Within transition-state theory on r²SCAN+rVV10 (no better than guessing on published processes), the initial uptake of tetrakis(dimethylamido)hafnium after the inhibitor acetylacetone (enol) (100 Pa; a full layer wherever it stays) on native tungsten oxide, modeled as amorphous WO3 with 4.1 OH groups per nm², relative to amorphous HfO2 with 6.7 OH groups per nm² (at 10 Pa precursor) (remark: this method missed its lab check on sticking probabilities; first steps on ideal surfaces, not a film's selectivity; one patch of a glass that a learned potential made; the limits are for a further step that takes 1 s or no time; this approach missed its lab check on selectivity; uptake on HfO2 may be too low; uptake on oxidised W is rough) is found to have a lower limit of log10 of the uptake rate on oxidised W over that on HfO2 (150 °C) of 14.0, a lower limit of log10 of the uptake rate on oxidised W over that on HfO2 (250 °C) of 13.3, a lower limit of log10 of the uptake rate on oxidised W over that on HfO2 (350 °C) of 12.8, a upper limit of log10 of the uptake rate on oxidised W over that on HfO2 (150 °C) of 20.8, a upper limit of log10 of the uptake rate on oxidised W over that on HfO2 (250 °C) of 21.5 and a upper limit of log10 of the uptake rate on oxidised W over that on HfO2 (350 °C) of 21.6.